HISS predicts that interstitial O in amorphous In-Ga oxide (In:Ga = 1:2) (at a site where it rests at charge 0 as a peroxide ion, with O bonded to Ga at 1.90 Å, Ga at 1.97 Å, and O bonded to In at 2.15 Å, In at 2.26 Å) (remark: a learned potential made the glass; not checked against measurements, and a related check on crystals missed; one site in one model) has a transition level (0/−2) below E$_c$ of 1.59 eV and a transition level (0/−2) above E$_v$ of 2.36 eV.
HSE06 gives substitutional hydrogen on an oxygen site (H_O) in amorphous InGaZnO$_4$ (mean over 3 sites with 1 Ga + 2 Zn around the site) (remark: a learned potential made the glass; not checked against measurements; the RPA puts such levels lower in energy; leaves out sites that trap nothing; some of its traps are shallow in r2SCAN, and may ionise in a larger cell) a transition level (+1/−1) below E$_c$ of -0.87 eV and a +1/-1 defect level depth below the conduction band edge (positive = below E$_C$), after any hop to a lower-energy site in each charge state of -0.87 eV.
HISS gives N on O's site in amorphous In-Ga-Zn oxide (In:Ga:Zn = 2:3:1) (at an O site originally bonded to Ga at 1.86 Å, In at 2.05 Å, Ga at 2.23 Å) (remark: a learned potential made the glass; not checked against measurements, and a related check on crystals missed; a single hole may be bound too weakly; one site in one model; may include the glass's own relaxation) a donor ionization energy (+1/0) of 1.09 eV, an acceptor level (0/−1) below E$_c$ of 1.43 eV, a donor level (+1/0) above E$_v$ of 2.62 eV and an acceptor ionization energy (0/−1) of 2.28 eV.
DD-PBE0 predicts that a single Cl-for-O substitution in an amorphous oxide with cation composition In:Ga:Zn = 1:3:2 (at an O site originally bonded to Ga at 1.82 Å, Ga at 1.88 Å, Zn at 1.94 Å) (remark: a learned potential made the glass; not checked against measurements; one site in one model; the ion has left its site, so it's more like an interstitial near a neutral vacancy) has a transition level (+1/−1) below E$_c$ of 0.13 eV.